oxygen-doped wurtzite AlN (6.25% of the anion sites) with 2.08% compensating cation vacancies, Al₄₇N₄₅O₃ supercell, zero stress by r2SCAN+rVV10 → average Born effective charge of Al perpendicular to the c axis 2.53 e, mean c-axis Born effective charge of Al 2.68 e, average Born effective charge of N perpendicular to the c axis -2.51 e, mean c-axis Born effective charge of N -2.63 e, average Born effective charge of O perpendicular to the c axis -1.99 e, mean c-axis Born effective charge of O -2.54 e
Ca and Hf co-doped wurtzite AlN (8.33% and 8.33% of cation sites, respectively), (0001) film, +3% epitaxial strain, one Al₄₀Ca₄Hf₄N₄₈ SQS supercell by r2SCAN+rVV10 → average Born effective charge of Al perpendicular to the c axis 2.59 e, mean c-axis Born effective charge of Al 2.77 e, average Born effective charge of Ca perpendicular to the c axis 2.10 e, mean c-axis Born effective charge of Ca 2.33 e, average Born effective charge of Hf perpendicular to the c axis 3.53 e, mean c-axis Born effective charge of Hf 4.27 e
wurtzite Al₀.₆₇Sc₀.₃₃N alloyed with Ga at 25% of the cation sites, no applied stress, one SQS realization with cell contents Al₂₀Sc₁₆Ga₁₂N₄₈ by r2SCAN+rVV10 → average Born effective charge of Al perpendicular to the c axis 2.65 e, mean c-axis Born effective charge of Al 2.72 e, average Born effective charge of Ga perpendicular to the c axis 2.67 e, mean c-axis Born effective charge of Ga 2.85 e, average Born effective charge of Sc perpendicular to the c axis 3.02 e, mean c-axis Born effective charge of Sc 3.26 e
wurtzite AlN with Er on 4.17% of the cation sites, stress-free, one quasi-random Al46Er2N48 cell by r2SCAN+rVV10 → average Born effective charge of Al perpendicular to the c axis 2.54 e, mean c-axis Born effective charge of Al 2.69 e, average Born effective charge of Er perpendicular to the c axis 2.99 e, mean c-axis Born effective charge of Er 3.18 e, average Born effective charge of N perpendicular to the c axis -2.56 e, mean c-axis Born effective charge of N -2.71 e
wurtzite Al0.67Sc0.33N with Lu on 16.7% of the cation sites, stress-free, one quasi-random Al24Sc16Lu8N48 cell by r2SCAN+rVV10 → average Born effective charge of Al perpendicular to the c axis 2.70 e, mean c-axis Born effective charge of Al 2.75 e, average Born effective charge of Sc perpendicular to the c axis 3.03 e, mean c-axis Born effective charge of Sc 3.32 e, average Born effective charge of Lu perpendicular to the c axis 2.87 e, mean c-axis Born effective charge of Lu 3.24 e
P42/nmc tetragonal HfO₂, Al on 12.5% of cation sites, compensating O vacancies on 3.12% of O sites, lattice-matched to the polar phase's (111) plane under -2% biaxial strain, own minimum-energy orientation, cation disorder from a single Hf₂₈Al₄O₆₂ SQS by r2SCAN+rVV10 (remark: the tetragonal cell is distorted, and is tetragonal only on average) → Z*(Al), mean 3.13 e, Z*(Hf), mean 5.10 e, Z*(O), mean -2.51 e
Mg and Ge co-doped wurtzite AlN (8.33% and 8.33% of cation sites, respectively), no applied stress, one SQS realization with cell contents Al₄₀Mg₄Ge₄N₄₈ by r2SCAN+rVV10 → average Born effective charge of Al perpendicular to the c axis 2.54 e, mean c-axis Born effective charge of Al 2.69 e, average Born effective charge of Mg perpendicular to the c axis 1.81 e, mean c-axis Born effective charge of Mg 1.97 e, average Born effective charge of Ge perpendicular to the c axis 3.03 e, mean c-axis Born effective charge of Ge 3.17 e
w-Al₀.₇₅Sc₀.₂₅N with 6.25% Zr and 2.08% compensating vacancies on the cation sublattice, (0001) film, -2% epitaxial strain, one Al₃₂Sc₁₂Zr₃N₄₈ SQS supercell by r2SCAN+rVV10 → average Born effective charge of Al perpendicular to the c axis 2.64 e, mean c-axis Born effective charge of Al 2.73 e, average Born effective charge of Sc perpendicular to the c axis 3.04 e, mean c-axis Born effective charge of Sc 3.30 e, average Born effective charge of Zr perpendicular to the c axis 3.91 e, mean c-axis Born effective charge of Zr 4.61 e
polar orthorhombic (Pca21) HfO₂ with Al on 6.25% of the cation sites and compensating vacancies on 1.56% of the O sites, (111) film, +2% epitaxial strain, one Hf₃₀Al₂O₆₃ SQS supercell by r2SCAN+rVV10 → Z*(Al), mean 3.37 e, Z*(Hf), mean 5.15 e, Z*(O), mean -2.56 e
polar orthorhombic (Pca21) Hf₀.₅Zr₀.₅O₂ with Al on 6.25% of the cation sites and compensating vacancies on 1.56% of the O sites, (111) film, -2% epitaxial strain, one Hf₁₅Zr₁₅Al₂O₆₃ SQS supercell by r2SCAN+rVV10 (remark: the polar phase is strongly distorted) → Z*(Al), mean 3.31 e, Z*(Hf), mean 5.20 e, Z*(Zr), mean 5.27 e, Z*(O), mean -2.60 e
wurtzite Al₀.₈₃Sc₀.₁₇N alloyed with Gd at 16.7% of the cation sites, no applied stress, one SQS realization with cell contents Al₃₂Sc₈Gd₈N₄₈ by r2SCAN+rVV10 → average Born effective charge of Al perpendicular to the c axis 2.64 e, mean c-axis Born effective charge of Al 2.72 e, average Born effective charge of Gd perpendicular to the c axis 3.18 e, mean c-axis Born effective charge of Gd 3.34 e, average Born effective charge of Sc perpendicular to the c axis 3.10 e, mean c-axis Born effective charge of Sc 3.32 e
B and Gd co-doped wurtzite AlN (16.7% and 16.7% of cation sites, respectively), no applied stress, one SQS realization with cell contents Al₃₂B₈Gd₈N₄₈ by r2SCAN+rVV10 → average Born effective charge of Al perpendicular to the c axis 2.63 e, mean c-axis Born effective charge of Al 2.75 e, average Born effective charge of B perpendicular to the c axis 2.14 e, mean c-axis Born effective charge of B 2.58 e, average Born effective charge of Gd perpendicular to the c axis 3.41 e, mean c-axis Born effective charge of Gd 3.62 e
polar orthorhombic (Pca21) Hf0.5Zr0.5O2 with Al on 6.25% of the cation sites, Gd on 6.25% of the cation sites and compensating vacancies on 3.12% of the O sites, stress-free, one quasi-random Hf14Zr14Al2Gd2O62 cell by r2SCAN+rVV10 → Z*(Al), mean 3.38 e, Z*(Hf), mean 5.17 e, Z*(Zr), mean 5.27 e, Z*(Gd), mean 4.06 e, Z*(O), mean -2.60 e
wurtzite Al₀.₆₇Sc₀.₃₃N alloyed with La at 16.7% of the cation sites, (0001) film, +2% epitaxial strain, one Al₂₄Sc₁₆La₈N₄₈ SQS supercell by r2SCAN+rVV10 → average Born effective charge of Al perpendicular to the c axis 2.69 e, mean c-axis Born effective charge of Al 2.72 e, average Born effective charge of Sc perpendicular to the c axis 3.05 e, mean c-axis Born effective charge of Sc 3.44 e, average Born effective charge of La perpendicular to the c axis 3.88 e, mean c-axis Born effective charge of La 3.88 e
wurtzite AlN alloyed with La at 8.33% of the cation sites, (0001) film, +1% epitaxial strain, one Al₄₄La₄N₄₈ SQS supercell by r2SCAN+rVV10 → average Born effective charge of Al perpendicular to the c axis 2.58 e, mean c-axis Born effective charge of Al 2.73 e, average Born effective charge of La perpendicular to the c axis 3.82 e, mean c-axis Born effective charge of La 3.85 e, average Born effective charge of N perpendicular to the c axis -2.68 e, mean c-axis Born effective charge of N -2.82 e
wurtzite AlN with Mg on 8.33% of the cation sites and Hf on 8.33% of the cation sites, (0001) film at +1% biaxial strain, one quasi-random Al40Mg4Hf4N48 cell by r2SCAN+rVV10 → average Born effective charge of Al perpendicular to the c axis 2.57 e, mean c-axis Born effective charge of Al 2.74 e, average Born effective charge of Mg perpendicular to the c axis 1.83 e, mean c-axis Born effective charge of Mg 2.07 e, average Born effective charge of Hf perpendicular to the c axis 3.49 e, mean c-axis Born effective charge of Hf 4.09 e
Zn and Zr co-doped wurtzite AlN (8.33% and 8.33% of cation sites, respectively), (0001) film, -2% epitaxial strain, one Al₄₀Zn₄Zr₄N₄₈ SQS supercell by r2SCAN+rVV10 → average Born effective charge of Al perpendicular to the c axis 2.58 e, mean c-axis Born effective charge of Al 2.72 e, average Born effective charge of Zn perpendicular to the c axis 1.74 e, mean c-axis Born effective charge of Zn 1.97 e, average Born effective charge of Zr perpendicular to the c axis 3.87 e, mean c-axis Born effective charge of Zr 4.35 e
Zn and Ti co-doped wurtzite AlN (16.7% and 16.7% of cation sites, respectively), no applied stress, one SQS realization with cell contents Al₃₂Zn₈Ti₈N₄₈ by r2SCAN+rVV10 → average Born effective charge of Al perpendicular to the c axis 2.67 e, mean c-axis Born effective charge of Al 2.81 e, average Born effective charge of Zn perpendicular to the c axis 1.84 e, mean c-axis Born effective charge of Zn 2.00 e, average Born effective charge of Ti perpendicular to the c axis 3.51 e, mean c-axis Born effective charge of Ti 3.84 e
tetragonal (P42/nmc) Hf0.5Zr0.5O2 with Al on 6.25% of the cation sites, Ga on 6.25% of the cation sites and compensating vacancies on 3.12% of the O sites, stress-free, one quasi-random Hf14Zr14Al2Ga2O62 cell by r2SCAN+rVV10 (remark: the tetragonal cell is distorted, and is tetragonal only on average) → Z*(Al), mean 3.17 e, Z*(Hf), mean 5.16 e, Z*(Zr), mean 5.26 e, Z*(Ga), mean 3.12 e, Z*(O), mean -2.56 e
wurtzite AlN with Zn on 16.7% of the cation sites and Ta on 8.33% of the cation sites, stress-free, one quasi-random Al36Zn8Ta4N48 cell by r2SCAN+rVV10 → average Born effective charge of Al perpendicular to the c axis 2.62 e, mean c-axis Born effective charge of Al 2.75 e, average Born effective charge of Zn perpendicular to the c axis 1.81 e, mean c-axis Born effective charge of Zn 1.99 e, average Born effective charge of Ta perpendicular to the c axis 3.70 e, mean c-axis Born effective charge of Ta 4.40 e
wurtzite AlN with Zn on 8.33% of the cation sites and Si on 8.33% of the cation sites, (0001) film at 0% biaxial strain, one quasi-random Al40Zn4Si4N48 cell by r2SCAN+rVV10 → average Born effective charge of Al perpendicular to the c axis 2.56 e, mean c-axis Born effective charge of Al 2.70 e, average Born effective charge of Zn perpendicular to the c axis 1.74 e, mean c-axis Born effective charge of Zn 1.89 e, average Born effective charge of Si perpendicular to the c axis 3.08 e, mean c-axis Born effective charge of Si 3.33 e
wurtzite AlN with Li on 4.17% of the cation sites and Si on 8.33% of the cation sites, stress-free, one quasi-random Al42Si4Li2N48 cell by r2SCAN+rVV10 → average Born effective charge of Al perpendicular to the c axis 2.54 e, mean c-axis Born effective charge of Al 2.70 e, average Born effective charge of Si perpendicular to the c axis 3.08 e, mean c-axis Born effective charge of Si 3.23 e, average Born effective charge of Li perpendicular to the c axis 0.88 e, mean c-axis Born effective charge of Li 0.94 e
wurtzite AlN alloyed with Sc at 25% of the cation sites, no applied stress, one SQS realization with cell contents Al₃₆Sc₁₂N₄₈ by r2SCAN+rVV10 → average Born effective charge of Al perpendicular to the c axis 2.61 e, mean c-axis Born effective charge of Al 2.73 e, average Born effective charge of Sc perpendicular to the c axis 2.98 e, mean c-axis Born effective charge of Sc 3.24 e, average Born effective charge of N perpendicular to the c axis -2.70 e, mean c-axis Born effective charge of N -2.86 e
wurtzite AlN alloyed with La at 33.3% of the cation sites, (0001) film, -2% epitaxial strain, one Al₃₂La₁₆N₄₈ SQS supercell by r2SCAN+rVV10 → average Born effective charge of Al perpendicular to the c axis 2.63 e, mean c-axis Born effective charge of Al 2.77 e, average Born effective charge of La perpendicular to the c axis 3.88 e, mean c-axis Born effective charge of La 3.96 e, average Born effective charge of N perpendicular to the c axis -3.05 e, mean c-axis Born effective charge of N -3.16 e